First-principles data

| Formula | Space group | Case | Functional | Remark | Result |
|---|---|---|---|---|---|
| rock-salt PbSe | Fm-3m | interstitial O | HSE06 | a lower state may be missing; spin-orbit coupling matters here, and is left out; this method missed its lab check | transition level above valence band (0/-2) 0.24 eV; transition level below conduction band (0/-2) 0.48 eV |
| otherwise H-covered GaN(0001) surface at −1.5% biaxial in-plane strain | - | reaction NH3(g) + CH3* → NH2* + CH4(g) (exchange with a surface group; the molecule's H atom bonds to the surface group's C atom, and the rest of the molecule stays on the surface) at a surface Ga atom, fractional H surface coverage 0.75, Ga-H at a neighbouring site, slab supercell with 1.02 nm² surface area per side | transition-state theory on ωB97M-V//r²SCAN+rVV10 | not checked against measurements | log10 of the rate of crossing the barrier in s⁻¹ (from the gas at 1 Torr, per free site, 700 °C) 3.4; log10 of the rate of crossing the barrier in s⁻¹ (from the gas at 1 Torr, per free site, 900 °C) 3.2; log10 of the rate of crossing the barrier in s⁻¹ (from the gas at 1 Torr, per free site, 1100 °C) 3.0; log10 of the rate constant of crossing the barrier in s⁻¹ (from the adsorbed state, 700 °C) 5.0; log10 of the rate constant of crossing the barrier in s⁻¹ (from the adsorbed state, 900 °C) 6.4; log10 of the rate constant of crossing the barrier in s⁻¹ (from the adsorbed state, 1100 °C) 7.4 |
| H–I bond scission in adsorbed HI to give adatoms on chlorine-precovered Ir(111) (7.8 Cl atoms/nm²) | - | supercell area of 1.03 nm² | harmonic transition-state theory on optB88-vdW//rev-vdW-DF2 | the same calculation in rev-vdW-DF2 missed its lab check on clean surfaces' barriers; the layer rearranges into a higher form than its reference, and a lower one may exist; the search may have missed a lower arrangement of the layer | log10 of the forward rate constant in s⁻¹ (200 °C) 10.9; log10 of the forward rate constant in s⁻¹ (300 °C) 11.2; log10 of the forward rate constant in s⁻¹ (400 °C) 11.5; log10 of the backward rate constant in s⁻¹ (300 °C, per site at unit coverages) 5.1 |
| the gas-phase addition Nb((CH3)3CN)(N(CH3)2)3 + Si2H6 → Nb(SiH3NC(CH3)3)(N(CH3)2)3(SiH3) | - | - | PW6B95-D3(BJ)//ωB97X-D3(BJ) | not checked against measurements | activation enthalpy at 298 K (from separated reactants, singlet path) 67.3 kJ/mol |
| HfO2 | Pca21 | N on O's site next to Sc on Hf's site, charge +1, at a 3-fold site of O, C1 symmetry, atom: the defect's N, with 1 O, 1 Sc and 1 Hf as neighbours | r2SCAN | - | single-atom (Einstein) wavenumber (stiffest axis, with all other atoms held) 735 cm-1; single-atom (Einstein) wavenumber (middle axis, with all other atoms held) 634 cm-1; single-atom (Einstein) wavenumber (softest axis, with all other atoms held) 335 cm-1 |
| hydroxylated (101) face of α-cristobalite (SiO2) bearing 4.9 Q³ silanols per nm² | - | etch step (*O)3Si(CH3) + CF3(g) → (*O)3Si(CH2•) + CHF3(g) (CF3• taking H), cell area 1.63 nm² | transition-state theory on HSE06-D3(BJ)//r²SCAN+rVV10 with a ωB97M-V cluster correction | r2SCAN+rVV10 missed its lab check on barriers; a barrierless path may exist; semilocal DFT tends to lower or remove radicals' barriers | log10 of the rate of crossing the barrier in s⁻¹ (from the gas at 1 Torr, per free site, 25 °C) -4.7; log10 of the rate of crossing the barrier in s⁻¹ (from the gas at 1 Torr, per free site, 250 °C) -1.9; log10 of the rate of crossing the barrier in s⁻¹ (from the gas at 1 Torr, per free site, 600 °C) -0.1; log10 of the rate constant of crossing the barrier in s⁻¹ (from the adsorbed state, 25 °C) 2.8; log10 of the rate constant of crossing the barrier in s⁻¹ (from the adsorbed state, 250 °C) 6.5 |
| YF3(010) carrying one additional YF3 formula unit | - | reaction Y* + 3 F* + 2 CH4(g) → YF(CH3)2(g) + 2 HF(g) at the added Y atom (originally bonded to 6 F), 1.66 nm² supercell | HSE06-D3(BJ)//r²SCAN+rVV10 | r2SCAN+rVV10 missed its lab check on which materials etch | overall reaction energy per atom removed 8.60 eV |
| AlH(CH3) adsorbed on Al/Sc-terminated Al3Sc(111) precovered with 2.5 acac per nm² | - | 2.03 nm² cell, acac: acetylacetonate | optB88-vdW//rev-vdW-DF2 | the same calculation in rev-vdW-DF2 missed its lab check on clean surfaces | formation energy (against Al(s) and CH4(g)) -0.81 eV |